SevenNet-l3i5+D3(BJ) (machine-learned potential) run on TaNbV2O10 (Amm2), +3% biaxial strain in the (001) plane finished: volume = 17 Å³ per atom